{"formula": "Co2AlSi", "sg": "P21", "xc": "HSE06", "remark": "doubtful: it includes the strain energy of another functional's geometry", "alloy formation enthalpy from the P213 parent compounds CoSi and CoAl [meV atom⁻¹]": -160.7}
{"formula": "Co4Al3Si", "sg": "R3", "xc": "N12", "remark": "doubtful: it includes the strain energy of another functional's geometry", "alloy formation enthalpy from the P213 parent compounds CoSi and CoAl [meV atom⁻¹]": -23.77}